Simulation summary

vdW-DF3-opt1 predicts that a (100) slab of BaSc₂As₂ in I4/mmm (6.6 Å film) has a WF of 3.55 eV.
HISS predicts that Ti₂Ag₃ in I4/mmm has a D(E) averaged from about 0.4 eV below to about 0.4 eV above E_F of 0.410 states/eV per atom, a degree of spin polarisation around E_F of 3.18 % and a largest local spin magnetic moment μ_spin of 1.231 μB.
DFT-r2SCAN predicts that a (11-20) slab of Mg₆Pd₂Zn in P-3m1 (4.6 Å film) has a surface formation energy of 0.83 J m-2.
MACE-MPA-0+D3(BJ) (machine-learned potential) gives TiSiC₂ in P3m1 a lowest optical phonon frequency at Γ (imaginary shown as negative) of 195.7 cm-1.